OFR2 predicts that Au3In2Pt in C2/m has a N(E) within ~0.4 eV of EF of 0.321 states/eV per atom.
LDA predicts that C6Ta3Ti2V in P-1 has a N(E) within ~0.4 eV of EF of 0.360 states/eV per atom.
GGA-PBEsol gives a neutral Ga vacancy in Ti6Ga2N in P4/mmm (36-atom cell) a N(E) within ~0.4 eV of EF of 1.023 states/eV per atom.
LDA predicts that CoNiSnY2 in Pm has a N(E) within ~0.4 eV of EF of 0.883 states/eV per atom.
AM05 gives lithium incorporated on the silver sublattice (Li_Ag) in Ag2CuSbSe4 in I-42m (substituted fraction x = 1/8) a N(E) within ~0.4 eV of EF of 0.327 states/eV per atom.
optB88-vdW gives cadmium incorporated on the niobium sublattice (Cd_Nb) in Au2Nb in P6/mmm (substituted fraction x = 1/9) a N(E) within ~0.4 eV of EF of 0.422 states/eV per atom.
HSE06 predicts that Au substituting for Nb in AlB2-type NbB2 in P6/mmm (1 in 8) has a N(E) within ~0.4 eV of EF of 0.254 states/eV per atom.
r²SCAN predicts that GeNbTe4 in Cmc2_1 has a N(E) within ~0.4 eV of EF of 0.410 states/eV per atom.